| Compound | Space group | System | Functional | Remark | Result |
|---|---|---|---|---|---|
| AlMe3 adsorbed on bare amorphous InGaZnO4 | - | coverage 0.86 per nm², reacted: split into AlC2H6 (on O and Zn) and CH3 (on In), 1 Al-C bond opened | ωB97M-V//r2SCAN+rVV10 | not checked against measurements; one small patch, and a learned potential made the glass; counts from the monomer, though the vapour can be largely dimers; other products may be lower | reactive chemisorption energy, gas-phase reference (negative = exothermic) -3.83 eV |
| a-SiO2 (4.1 OH/nm²) | - | bis(acetylacetonato)dicarbonylruthenium adsorbed on a full inhibitor layer of (dimethylamino)trimethylsilane (bound by SiMe3(NMe2) + H* → SiC3H9* + C2H7N; 2.8 per nm²), 1.45 nm² supercell | transition-state theory on HSE06-D3(BJ)//r2SCAN+rVV10 | not checked against measurements; one patch of a glass that a learned potential made; the slab has a lower form; with estimated vibrations | Arrhenius Ea for molecular desorption at 250 °C 0.78 eV; base-10 logarithm of the rate constant for desorption of the intact molecule in s⁻¹ at 150 °C 9.4; base-10 logarithm of the rate constant for desorption of the intact molecule in s⁻¹ at 250 °C 11.2; base-10 logarithm of the rate constant for desorption of the intact molecule in s⁻¹ at 350 °C 12.4 |
| Ru(0001) (clean surface) | - | ordered monolayer of the carboxylic acid C3H6O2 (R-COOH → RCOO* + ½ H2, R = ethyl), coverage 3.97 molecules nm⁻², 1 per surface cell | rev-vdW-DF2 | not checked against measurements | average reaction energy per adsorbate (uncoated surface and gas as reference, negative = favourable) -1.44 eV; energy change per unit area on reaction of the gas with the uncoated surface (negative if energy is released) -5.7 eV/nm²; bare-substrate work function 5.36 eV |
| gas-phase dissociative electron attachment e⁻ + GeMe(CF3) → Ge(CF3) + CH3⁻ | - | - | B2GP-PLYP-D3(BJ)//ωB97X-D3(BJ) | not checked against measurements | 0 K thermochemical threshold energy 2.83 eV |
| 4-atom molybdenum nucleus on the clean monoclinic HfO2(-111) surface | - | no reaction with the surface | r2SCAN+rVV10 | this method missed its lab check | energy of the heaped or upright form less the flat-lying form -0.03 eV |
| aqueous cleavage of the Si-C bond of Si(OH)3-CH=CH2 (a cluster model of a low-k film, as made or after a plasma) by acid hydrolysis with H3O⁺ | - | 3 more waters included explicitly, 1 mol dm⁻³ etchant, proceeds directly with no adduct | r2SCAN-D4/SMD//B3LYP-D4 | this method missed its lab check; probably too high, as the hydronium must stay beside the bond | Gibbs free energy of activation ΔG‡ at 25 °C for the greatest climb from the reactants or any previously reached minimum 116.5 kJ mol⁻¹; log10 of the per-bond transition state theory rate in s⁻¹ at 25 °C in 1 M etchant -7.6 |
| amorphous In-Ga-Zn oxide (In:Ga:Zn = 1:1:4) | - | metal with a share of the trapped electrons at an O vacancy (charge 0) | HSE06 ΔSCF on r2SCAN geometries | not checked against measurements; a learned potential made the glass; some sites may ionize in a larger cell | In 3d ⟨ΔEb⟩ over 6 In sites (zero at the mean In binding energy of the film without defects) -0.41 eV; minimum In 3d core-level shift (CLS) across 6 In sites, referenced to the mean In binding energy in the defect-free film -0.99 eV; highest In 3d core-level shift among 6 In sites, relative to the mean In 3d binding energy of the defect-free film 0.21 eV; intersite spread in the chemical shift of the In 3d photoelectron binding energy (1σ, restricted to the 6 sites where that atom is In) 0.39 eV |
| diamond cubic Si | Fd-3m | B on Si's site next to Zn on Si's site, in its lowest form at each charge | DFT-HSE06 | the pair may not be bound | relaxation volume (charge state -2, electron reservoir at the VBM) -12.8 Å³; V_rel (q = -2, EF = CBM) -7.1 Å³; biaxial strain coefficient of the formation energy ((001) plane, tensile strain positive) in charge state -2, Fermi energy at the valence-band maximum 99 meV/%; strain sensitivity of the defect formation energy under [110] uniaxial tensile stress, signed minimum over orientations (q = -2, Fermi level at VBM) 31 meV/%; max. dE_f/dε over orientations (uniaxial stress ∥ [110], tensile ε > 0, q = -2, EF = E_VBM) 61 meV/% |